Simulation summary

Ga3Sn(BO3)4 (R32) by r²SCAN => average Ga Bader charge 2.09 e, average Sn Bader charge 2.00 e, average B Bader charge 2.43 e, average O Bader charge -1.50 e
NdZnSbO (P4/nmm) by r²SCAN => average Nd Bader charge 2.06 e, average Zn Bader charge 0.36 e, average Sb Bader charge -1.02 e, average O Bader charge -1.40 e
HfTcFeSb (F-43m) by r²SCAN => average Hf Bader charge 1.44 e, average Tc Bader charge -0.88 e, average Fe Bader charge -0.38 e, average Sb Bader charge -0.18 e
MnGa2TeSe3 (P1) by r²SCAN+rVV10 => average Mn Bader charge 1.08 e, average Ga Bader charge 0.98 e, average Te Bader charge -0.55 e, average Se Bader charge -0.83 e
Y2Pt3AuSi4 (P-4m2) by r²SCAN => average Y Bader charge 1.80 e, average Pt Bader charge -2.03 e, average Au Bader charge -1.03 e, average Si Bader charge 0.88 e
K3TlP2O7 (C2221) by r²SCAN => average K Bader charge 0.87 e, average Tl Bader charge 0.80 e, average P Bader charge 3.84 e, average O Bader charge -1.59 e
Mn3Te8 (R-3) by r²SCAN+rVV10 => average Mn Bader charge 0.95 e, average Te Bader charge -0.36 e
PbCdZnF6 (P-31c) by r²SCAN => average Pb Bader charge 1.65 e, average Cd Bader charge 1.50 e, average Zn Bader charge 1.51 e, average F Bader charge -0.78 e
Sr2PdAl2 (C2/c) by r²SCAN => average Sr Bader charge 1.28 e, average Pd Bader charge -2.66 e, average Al Bader charge 0.06 e
TiFe4Au (F-43m) by r²SCAN => average Ti Bader charge 1.40 e, average Fe Bader charge -0.10 e, average Au Bader charge -1.01 e
CuNbF6 (R-3) by r²SCAN => average Cu Bader charge 1.04 e, average Nb Bader charge 3.06 e, average F Bader charge -0.68 e
Ra3HfSn2O9 (P-3m1) by r²SCAN => average Ra Bader charge 1.61 e, average Hf Bader charge 2.68 e, average Sn Bader charge 2.54 e, average O Bader charge -1.40 e